Computed values

Rh(EtCp)(cod) adsorbed on Rh(211) precovered with 7.9 NH per nm², 1.78 nm² cell, cod: 1,5-cyclooctadiene by rev-vdW-DF2 -> Bader net charge Q_ads -0.05 e, work function change upon adsorption, ΔΦ -0.01 eV, largest harmonic frequency of the adsorbed species 3146 cm⁻¹
octafluorocyclobutane adsorbed on fluorinated β-Ga2O3(010), with 2.9 terminal F and 8.7 bridging F per nm², coverage 0.73 × 10¹⁴ cm⁻², molecular state by r2SCAN+rVV10 (remark: the surface is metastable, as it has a lower form) -> sum of the net atomic Bader charges over the adsorbate -0.01 e, vacuum level shift upon adsorption -0.25 eV
CH2CH2OH on the Ru(0001) surface at a hexafluoroacetylacetonate precoverage of 1.3 nm⁻², 1.59 nm² cell, hfac: hexafluoroacetylacetonate by rev-vdW-DF2 -> Bader net charge Q_ads -0.11 e, work function change upon adsorption, ΔΦ -0.29 eV, largest harmonic frequency of the adsorbed species 3251 cm⁻¹
NH2* on O-precovered Ir(111), 9.7 O nm⁻², lateral cell area: 1.03 nm² by rev-vdW-DF2 (remark: the layer rearranges into a higher form than its reference, and a lower one may exist; the search may have missed a lower arrangement of the layer) -> Bader net charge Q_ads -0.14 e, work function change upon adsorption, ΔΦ -0.55 eV, largest harmonic frequency of the adsorbed species 3430 cm⁻¹